180° domain wall on (100) in polar orthorhombic (Pca21) ZrO2, tetragonal pattern kept, polar layers shifted by half a cell, -2% biaxial strain perpendicular to the polar axis
functional: PBEsol
remark: not checked against measurements; the cell's two walls may interact
domain wall energy per unit area: 367.6 mJ/m²

180° ferroelectric domain wall lying in the (21-30) plane of wurtzite ZnO, IDB* inversion domain boundary, kinks every 2½ unit cells, wall step by motion of these kinks, biaxial strain of -1% normal to the c axis
functional: LDA on r2SCAN+rVV10 geometries
remark: not checked against measurements
domain wall energy per unit area: 228.2 mJ/m²
domain-wall migration barrier per unit area: 111.2 mJ/m²

the 180° domain wall on (110) in polar orthorhombic (Pca21) HfO2, a twin that exchanges a and b, by the operation (b,-a,-c)
functional: HSE06 on r2SCAN+rVV10 geometries
remark: not checked against measurements; the cell's two walls differ
domain wall energy per unit area: 510.2 mJ/m²
domain-wall migration barrier for a one-step shift of the whole wall, with O staying in its cation tetrahedron: 117.6 mJ/m²

the 180° domain wall on (11-20) in wurtzite CdSe, the armchair inversion boundary
functional: LDA on r2SCAN+rVV10 geometries
remark: not checked against measurements
domain wall energy per unit area: 129.3 mJ/m²
domain-wall migration barrier per unit area: 108.0 mJ/m²

180° ferroelectric domain wall lying in the (11-20) plane of wurtzite Al0.750Y0.250N, armchair-type inversion domain boundary, one disorder realization with 240 sites
functional: HSE06 on r2SCAN+rVV10 geometries
remark: not checked against measurements
domain wall energy per unit area: 222 mJ/m²

the 180° domain wall on (010) in polar orthorhombic (Pca21) Hf0.5Zr0.5O2, with the tetragonal pattern reversed and the polar layers in register, which is locally Pbca, cations ordered in planes that alternate along c
functional: HSE06 on r2SCAN+rVV10 geometries
remark: not checked against measurements
domain wall energy per unit area: -9.6 mJ/m²
barrier for the whole wall to move one step with oxygen crossing the cation plane: 247.5 mJ/m²

the 180° domain wall on (10-10) in wurtzite Al0.583Ga0.417N, the zigzag inversion boundary IDB*, one random arrangement of 216 sites
functional: r2SCAN on r2SCAN+rVV10 geometries
remark: not checked against measurements
domain wall energy per unit area: 288 mJ/m²
mean barrier for uniform one-step translation of the domain wall without kinks or nuclei: 566 mJ/m²

the 180° domain wall on (11-20) in wurtzite Al0.750Ga0.250N, the armchair inversion boundary, one random arrangement of 240 sites
functional: r2SCAN+rVV10
remark: not checked against measurements
domain wall energy per unit area: 328 mJ/m²
mean barrier for uniform one-step translation of the domain wall without kinks or nuclei: 310 mJ/m²

the 180° domain wall on (10-10) in wurtzite BeO, the zigzag inversion boundary IDB*, at +4% biaxial strain across the polar axis
functional: LDA on r2SCAN+rVV10 geometries
remark: not checked against measurements
domain wall energy per unit area: 206.2 mJ/m²
domain-wall migration barrier per unit area: 420.1 mJ/m²

the 180° domain wall on (010) in polar orthorhombic (Pca21) Hf0.917La0.042Ta0.042O2, with the tetragonal pattern kept and the polar layers in register, one random arrangement of 216 sites
functional: r2SCAN on r2SCAN+rVV10 geometries
remark: not checked against measurements; a layer may have turned towards the monoclinic phase
domain wall energy per unit area: 312 mJ/m²

180° ferroelectric domain wall lying in the (31-40) plane of wurtzite AlN, IDB* inversion domain boundary, kinks every 3½ unit cells, wall step by motion of these kinks, biaxial strain of +3% normal to the c axis
functional: r2SCAN
remark: not checked against measurements
domain wall energy per unit area: 233.8 mJ/m²
domain-wall migration barrier per unit area: 108.1 mJ/m²
polarization difference across the domain wall: 241.9 μC/cm²

180° domain wall on (10-10) in R3c LiNbO3, X DW, -1% biaxial strain ⊥ Ps
functional: LDA on r2SCAN+rVV10 geometries
remark: not checked against measurements; the cell's two walls differ
domain wall energy per unit area: 143.9 mJ/m²
domain-wall migration barrier per unit area: 25.4 mJ/m²

180° domain wall on (010) in polar orthorhombic (Pca21) Zr0.75Hf0.25O2, with the tetragonal pattern kept and the polar layers in register, cations ordered with one Hf in each 12-atom cell
functional: LDA on r2SCAN+rVV10 geometries
remark: not checked against measurements
domain wall energy per unit area: 379.6 mJ/m²
domain-wall migration barrier for a one-step shift of the whole wall, with O staying in its cation tetrahedron: 19.2 mJ/m²

180° ferroelectric domain wall lying in the (31-40) plane of wurtzite BN, IDB* inversion domain boundary, kinks every 3½ unit cells, wall step by motion of these kinks, biaxial strain of +4% normal to the c axis
functional: LDA on r2SCAN+rVV10 geometries
remark: not checked against measurements
domain wall energy per unit area: 795 mJ/m²
domain-wall migration barrier per unit area: 442.0 mJ/m²

180° domain wall on the (100) plane in tetragonal BaTiO3, -2.5% epitaxial strain, polar axis along the film normal
functional: r2SCAN
remark: not checked against measurements
domain wall energy per unit area: 34.6 mJ/m²
domain-wall migration barrier per unit area: 203.8 mJ/m²
polarization difference across the domain wall: 111.7 μC/cm²

180° ferroelectric domain wall lying in the (11-20) plane of wurtzite Al0.833Sc0.083B0.083N, armchair-type inversion domain boundary, one disorder realization with 240 sites
functional: LDA on r2SCAN+rVV10 geometries
remark: not checked against measurements
domain wall energy per unit area: 262 mJ/m²
mean barrier for uniform one-step translation of the domain wall without kinks or nuclei: 222 mJ/m²

the 180° domain wall on (10-10) in wurtzite MgS, the zigzag inversion boundary IDB*
functional: LDA on r2SCAN+rVV10 geometries
remark: not checked against measurements
domain wall energy per unit area: 89.1 mJ/m²
domain-wall migration barrier per unit area: 182.3 mJ/m²

the 180° domain wall on (31-40) in wurtzite ZnS, an IDB* with a kink every 3½ cells, whose step moves those kinks, at -2% biaxial strain across the polar axis
functional: r2SCAN
remark: not checked against measurements
domain wall energy per unit area: 202.9 mJ/m²
domain-wall migration barrier per unit area: 73.5 mJ/m²
polarization difference across the domain wall: 134.4 μC/cm²

the 180° domain wall on (11-20) in wurtzite Al0.500Sc0.250Y0.250N, the armchair inversion boundary, one random arrangement of 240 sites
functional: LDA on r2SCAN+rVV10 geometries
remark: not checked against measurements
domain wall energy per unit area: 163 mJ/m²
mean barrier for uniform one-step translation of the domain wall without kinks or nuclei: 116 mJ/m²

180° ferroelectric domain wall lying in the (11-20) plane of wurtzite Al0.917Ga0.083N, armchair-type inversion domain boundary, one disorder realization with 240 sites
functional: r2SCAN+rVV10
remark: not checked against measurements
domain wall energy per unit area: 306 mJ/m²
mean barrier for uniform one-step translation of the domain wall without kinks or nuclei: 316 mJ/m²

180° domain wall on (010) in polar orthorhombic (Pca21) Hf0.625Zr0.375O2, inverted tetragonal order, polar layers lined up across the wall, wall region of Pbca type, single disorder realization, 168 sites
functional: PBEsol on r2SCAN+rVV10 geometries
remark: not checked against measurements
domain wall energy per unit area: -24 mJ/m²
mean barrier for the wall to move one step, held flat (with oxygen staying in its cation tetrahedron): 550 mJ/m²

the 180° domain wall on (100) in tetragonal Pb0.667Sr0.333TiO3, one random arrangement of 180 sites
functional: HSE06 on r2SCAN+rVV10 geometries
remark: not checked against measurements
domain wall energy per unit area: 79 mJ/m²

the 180° domain wall on (11-20) in wurtzite Al0.500Sc0.250Ga0.250N, the armchair inversion boundary, one random arrangement of 240 sites
functional: HSE06 on r2SCAN+rVV10 geometries
remark: not checked against measurements
domain wall energy per unit area: 220 mJ/m²
mean barrier for uniform one-step translation of the domain wall without kinks or nuclei: 210 mJ/m²

180° domain wall on (010) in polar orthorhombic (Pca21) Hf0.929Si0.071O2, inverted tetragonal order, polar layers lined up across the wall, wall region of Pbca type, single disorder realization, 168 sites
functional: r2SCAN on r2SCAN+rVV10 geometries
remark: not checked against measurements
domain wall energy per unit area: 32 mJ/m²